With HSE06 ΔSCF on r²SCAN+rVV10 geometries, we obtain for a surface Mg atom (bonded to 5 O, and to O of the adsorbate; 0.1 Å above the adsorbate-free surface's top heavy atom) beside intact adsorbed iPrOH on bare MgO (100) substrate (θ = 0.71 nm⁻²) a core-level Mg 2p3/2 binding-energy shift (relative to the substrate's own line) of 0.59 eV.